According to PBEsol, In$_{4}$Co (I4/mmm, no. 139) has a formation energy per atom of 0.07 eV atom⁻¹.
According to HSE06, AlBN2 (R3m) (+1.5% uniaxial strain along [0001]) has a calculated band gap of 4.09 eV.
At the HSE06 level, AgCoSc$_{2}$ (P4/mmm, no. 123) (at 6 GPa) shows a V/N of 17.2 Å³ per atom.
According to GW (G0W0 from r2SCAN), Al$_{2}$InScN$_{4}$ (C2/m, no. 12) (+1.6% biaxial strain in the (100) plane) has a calculated E$_{g}$ (direct) of 3.539 eV.
According to TM, Al$_{3}$GaInSb$_{5}$ (Imm2, no. 44) has a calculated E$_{g}$ (direct) of 0.789 eV.
At the r2SCAN level, Ti4ZnInO2 (P-6m2) (remark: without LO-TO splitting) shows a highest optical phonon frequency at Γ of 467 cm^-1.
At the LDA level, AgHfGe (P$\bar{6}$m2, no. 187) shows a DOS near E$_{F}$ (about ±0.2 eV) of 0.585 states/eV per atom.
At the r2SCAN level, MoFr$_{2}$OI$_{5}$ (I4mm, no. 107) (-3% uniaxial strain along [110]) (remark: not the ground state; without LO-TO splitting) shows a highest optical phonon frequency at Γ of 982 cm^-1.